DFT-PBEsol gives B2 Ba1 S6 Si1 [P1] a bulk modulus of 51 GPa. DFT-HSE06 predicts that Ni1 Si2 Sr1 [R-3m] (remark: without LO-TO splitting) has a highest zone-center phonon frequency of 336 cm-1. PBEsol+DMFT predicts that Co4 Rh1 [I4/m] has a largest lasting moment of a d shell in the paramagnet of 0.851 μB, a largest instantaneous moment of a d shell of 1.669 μB and a mass enhancement of the quasiparticles of 2.341. DFT-PBEsol predicts that Al1 O1 Sc3 [P63/mmc] has a volume of 16.7 Å³/atom. r2SCAN+rVV10 gives PbZnS2 [Pmn21] (at 4 GPa) a density of 6.655 g/cm³, a mean distance to the nearest neighbour of 2.455 Å, a shortest distance from S to its first shell of neighbours of 2.266 Å, a longest distance from S to its first shell of neighbours of 2.920 Å and a change in volume of -16.83 %. r2SCAN+D3(BJ) gives Mo1 S4 Ti1 [R3m] a formation energy of -1.23 eV/atom. rVV10 predicts that S2 Sb2 Sn1 Te2 [R3m] (uniaxial strain ∥ [1-100]: +2.4%, transverse dimensions constant) (remark: without LO-TO splitting) has a highest zone-center phonon frequency of 220 cm-1. optB88-vdW predicts that ordered GaP0.5As0.25Sb0.25 [P3m1] has a bulk modulus of 60 GPa. DFT-r2SCAN predicts that Al1 La3 Zn2 [P4/mmm] has a lattice constant a of 3.730 Å, a lattice constant c of 11.59 Å, a density of 5.919 g/cm³ and a mean distance to the nearest neighbour of 3.258 Å. PET-MAD-S 1.6 (machine-learned potential) gives ordered CdS0.5Se0.25Te0.25 [R3m] a shear modulus (Hill average) of 15.79 GPa, a Young's modulus (Hill average) of 42.81 GPa, an elastic constant C11 of 74.73 GPa, an elastic constant C12 of 38.48 GPa, an elastic constant C13 of 34.19 GPa and an elastic constant C33 of 80.77 GPa. OFR2 gives Al1 As1 B3 P3 [Amm2] (at 3 gigapascals) a density of states within about 0.2 eV of the Fermi level of 0.026 states/eV per atom. SevenNet-0 (machine-learned potential) predicts that Ca2Li2SeTeF2 [P4mm] (remark: without LO-TO splitting) has a highest zone-center phonon frequency of 376 cm-1. DFT-PBEsol gives ordered Sn0.125Si0.875 [P3m1] (ε_biax = +2.4% in the (0001) plane) a density of states within about 0.2 eV of the Fermi level of 0.094 states/eV per atom, an energy relative to the unstrained cell of 14.13 meV/atom and a mean in-plane stress, positive in tension of 4.205 GPa. DFT-HSE06 gives ordered W0.25Mo0.75N [P3m1] a formation energy of 0.00 eV/atom. DFT-PBEsol predicts that Ga1 Mg2 Si3 Y6 [I4mm] has a volume of 22.8 Å³/atom. DFT-PBEsol predicts that Ru3 V2 Zn1 [P4/mmm] (under uniaxial strain of -1.6% in the [001] direction) (remark: without LO-TO splitting) has a highest zone-center phonon frequency of 285 cm-1. DFT-PBEsol predicts that SrMg2Sb2 [I4/mmm] has a highest zone-centre vibration of the computed cell of 309.5 cm⁻¹. DFT-PBEsol gives Ca1 Ga2 Pt4 Y1 [P-6m2] a calculated band gap of 0.00 eV. optB88-vdW predicts that Al2 C1 S1 [I-42d] has a volume of 15.4 Å³/atom. DFT (LDA) gives Co1 Ga1 Ge1 [F-43m] a density of states within about 0.2 eV of the Fermi level of 0.623 states/eV per atom, a mean Fermi velocity of 6.078 10⁵ m/s, a shear modulus (Hill average) of 48.20 GPa, a Young's modulus (Hill average) of 131.0 GPa, an elastic constant C11 of 210.2 GPa and an elastic constant C12 of 126.4 GPa. DFT-PBEsol gives Ca2MgS3 [P-3m1] a bulk modulus of 66 GPa. DFT-HSE06 gives Cd1 Co2 P2 [I4/mmm] (ε_biax = +1.5% in the (100) plane) a lowest optical phonon at the zone centre (negative if imaginary) of 116.3 cm⁻¹. HSEsol predicts that C4 Si1 Ta1 Ti2 [P3m1] (under uniaxial strain of -0.8% in the [0001] direction) has a calculated band gap of 0.00 eV. DFT (LDA) predicts that Lu1 N1 O1 Zn1 [P4/mmm] (remark: doubtful: it includes the strain energy of another functional's geometry) has a formation energy of -1.89 eV/atom.